Calculated properties

Mn2Ga2AlIn (Amm2) by PBEsol -> mean In–neighbor distance (10 nearest neighbors) 2.813 Å